Simulation summary

1. shorted metal-ferroelectric-metal structure of Pca2_1 Hf0.5Zr0.5O2(001) with Pd(111) as top and bottom electrodes, 8 cation planes thick, ordered alloy, fcc Pd strained to fit the film, abrupt single-domain model, polarization counted from cubic fluorite, at the interface that the polarization points away from: r2SCAN+rVV10 (remark: not checked against measurements; the electrode is strained by up to 5.4%) vertical distance between the outermost film cations and the electrode's surface plane 2.86 Å, buckling of the first electrode layer 0.06 Å, electrode Bader charge (half nearest the interface) 1.60 e/nm², mean Bader charge q_Bader of the film's outermost O -1.14 e, Δz_max of the film's O beyond its outermost cations 1.24 Å
2. Al2O3 film on the Al0.25Ga0.75N(0001) substrate, model's 2 O atoms bonded to two Al in the amorphous Al2O3 in a stack: PBEsol on HSE06 geometries (remark: atoms' shifts narrowly missed their lab check; one small model of the interface; the glass has partly ordered) average initial-state oxygen 1s core-level binding energy shift with respect to the mean line position within the amorphous Al2O3 -1.13 eV, lower end of the range of initial-state O 1s binding energy shifts from the average line inside the amorphous Al2O3 -1.24 eV, max initial-state ΔEB(O 1s) relative to the average EB inside the amorphous Al2O3 -1.03 eV
3. (010) surface of YF3, ligand transfer F* + Al(CH3)3 → CH3* + AlF(CH3)2, which hands CH3 to a top Y atom (originally bonded to 8 F), 1.66 nm² cell: transition-state theory on ωB97M-V//r2SCAN+rVV10 (remark: r2SCAN+rVV10 missed its lab check on barriers; a higher saddle may lie on the way; a lower path may exist; the products lie above the transition state; the saddle may be that of another motion) log10 of the reaction rate per free site (s⁻¹) from the gas at 1 Torr and 250 °C -0.4, log10 of the reaction rate per free site (s⁻¹) from the gas at 1 Torr and 350 °C -0.3, base-10 logarithm of the forward rate constant in s⁻¹ at 150 °C, with the adsorbed state as the initial state -0.9, base-10 logarithm of the forward rate constant in s⁻¹ at 250 °C, with the adsorbed state as the initial state 1.8, base-10 logarithm of the forward rate constant in s⁻¹ at 350 °C, with the adsorbed state as the initial state 3.6
4. InAl7N8 in Cm, No. 8, As interstitial, an ordered alloy: DFT-r2SCAN (remark: the guest may have taken a host atom's site) QTAIM charge of the As atom with the defect in the +5 charge state 2.21 e